Crystal & System & Functional & Remark & Result \\
\hline
free-standing (101) slab of tetragonal (P42/nmc) ZrO$_2$ with 5 cation layers & planes indexed in a 3.6 Å × 3.6 Å × 5.2 Å cell, 3 O → 2 N exchanges at a coverage of 1 per 45 Å² cell on each face & r2SCAN+rVV10 & not checked against measurements; it may have no barrier to the lower form; only metastable; the k-mesh can miss a band edge & electron affinity from the bulk band edge for the surface with the higher vacuum level 2.70 eV; χ (bulk CBM, lower-E$_{vac}$ side) 2.34 eV \\
free-standing HfO$_2$ slab (parent phase: polar orthorhombic Pca21, orientation: (111), cation layers: 5) & polar along c, peroxide formed by adding 1 O to each face of the 45 Å² cell & r2SCAN+rVV10 & not checked against measurements; the k-mesh can miss a band edge & electron affinity χ of the positively poled surface, referenced to the bulk conduction band minimum 1.46 eV; EA (bulk band edge, negative polar face) 3.97 eV \\
a free-standing (101) film of 5 cation layers cut from tetragonal (P42/nmc) Hf0.5Zr0.5O2 & indexed on a 3.6 × 3.6 × 5.2 Å cell, Hf and Zr in alternate planes, at -3% biaxial strain, bare & r2SCAN+rVV10 & not checked against measurements; the k-mesh can miss a band edge & electron affinity χ of the positively poled surface, referenced to the bulk conduction band minimum 2.45 eV; EA (bulk band edge, negative polar face) 3.01 eV \\
freestanding TiO$_2$ thin film with (001) surfaces and 5 cation layers derived from the orthorhombic α-PbO$_2$-type structure (Pbcn) & clean slab, indexed to a 4.5 × 5.5 × 4.9 Å bulk cell & r2SCAN+rVV10 & not checked against measurements; the k-mesh can miss a band edge & bulk-referenced electron affinity (average of the two surfaces) 4.28 eV \\